Relaxed structures from a DFT study of the aqueous cleavage of the Ge-O bond of Ge(GeH3)2(OH)-OGeH3 (a cluster model of germanium's native oxide) by HF; 3 further explicit waters

They can include metastable forms and fragments. Learned potentials proposed many of the starting structures.

The reactants' complex (1 F, 4 Ge, 17 H and 5 O atoms, singlet), relaxed in B3LYP-D4 in a continuum of water:
27
pbc="F F F"
O 0.107 -1.674 0.357
Ge -0.486 -0.522 -0.924
Ge -2.882 -0.96 -1.102
Ge 1.05 -0.611 -2.829
O -0.276 1.107 -0.109
Ge -0.445 2.758 -0.863
F 2.574 0.641 2.586
O 0.245 1.05 2.477
O 2.8 -1.246 0.643
O -0.939 -1.355 2.827
H 1.087 -1.585 0.478
H -3.536 0.135 -1.963
H -3.124 -2.336 -1.748
H -3.49 -0.936 0.313
H 2.453 -0.178 -2.358
H 0.568 0.333 -3.945
H 1.108 -2.052 -3.366
H -1.882 2.885 -1.395
H -0.157 3.722 0.295
H 0.593 2.86 -1.992
H 1.512 0.831 2.553
H -0.225 0.218 2.755
H 0.035 1.117 1.498
H 3.034 -0.794 -0.183
H 2.804 -0.54 1.329
H -0.623 -1.557 1.906
H -1.905 -1.311 2.759

The products' complex (1 F, 4 Ge, 17 H and 5 O atoms, singlet), relaxed in B3LYP-D4 in a continuum of water:
27
pbc="F F F"
O 0.02 2.016 -0.252
Ge 1.211 0.999 -1.162
Ge 0.089 0.224 -3.196
Ge 2.591 -0.364 0.34
O -1.736 -1.229 0.886
Ge -1.073 -2.53 -0.203
F 2.368 2.28 -1.76
O -0.492 -0.373 3.115
O 0.567 2.027 2.389
O -2.516 1.063 -0.389
H -2.052 -0.431 0.388
H -1.329 -0.257 -2.852
H 0.025 1.398 -4.191
H 0.904 -0.932 -3.801
H 3.611 0.561 1.028
H 3.326 -1.416 -0.508
H 1.706 -1.054 1.386
H -2.173 -2.905 -1.211
H 0.183 -2.008 -0.916
H -0.748 -3.673 0.767
H 0.256 -0.97 3.264
H 0.091 2.716 2.876
H 0.173 1.169 2.698
H -0.93 -0.718 2.291
H 0.229 2.068 0.72
H -2.691 0.87 -1.323
H -1.612 1.47 -0.384

An intermediate (1 F, 4 Ge, 17 H and 5 O atoms, singlet), relaxed in B3LYP-D4 in a continuum of water:
27
pbc="F F F"
O 0.457 -1.777 0.362
Ge 1.191 -0.227 -0.296
Ge 0.509 1.884 0.735
Ge 2.091 -0.541 -2.55
O -1.066 -0.131 -1.269
Ge -1.656 0.994 -2.589
F 2.742 -0.515 0.721
O -2.732 -0.288 0.893
O -0.786 -1.227 2.68
O 1.877 -0.334 3.405
H -0.268 -2.056 -0.22
H -0.6 1.654 1.771
H 1.732 2.531 1.412
H -0.008 2.81 -0.38
H 2.591 0.809 -3.091
H 3.267 -1.532 -2.462
H 0.996 -1.1 -3.473
H -2.583 2.023 -1.925
H -0.38 1.621 -3.16
H -2.391 0.126 -3.622
H -1.704 -0.173 -0.509
H -3.016 0.603 1.147
H -2.128 -0.576 1.616
H -1.034 -2.032 3.16
H -0.317 -1.539 1.861
H 2.271 -0.403 2.513
H 0.946 -0.604 3.27

An intermediate (1 F, 4 Ge, 17 H and 5 O atoms, singlet), relaxed in B3LYP-D4 in a continuum of water:
27
pbc="F F F"
O 1.149 0.411 0.466
Ge -0.703 0.634 -0.105
Ge -1.897 2.07 1.464
Ge -1.003 0.265 -2.495
O -1.061 -1.108 0.52
Ge -0.818 -1.707 2.213
F 0.056 2.54 -0.798
O -0.014 -2.989 -1.08
O 2.442 2.668 0.061
O 2.273 -1.647 -0.585
H 1.613 -0.416 0.071
H -0.878 2.817 2.344
H -2.715 3.09 0.651
H -2.851 1.253 2.358
H -1.845 1.415 -3.076
H 0.385 0.264 -3.161
H -1.708 -1.076 -2.783
H -2.082 -2.503 2.58
H 0.43 -2.609 2.205
H -0.622 -0.49 3.135
H 1.562 2.838 -0.38
H -0.498 -2.309 -0.534
H -0.348 -2.87 -1.982
H 1.754 1.207 0.337
H 3.094 2.633 -0.656
H 2.786 -2.158 0.06
H 1.499 -2.224 -0.827
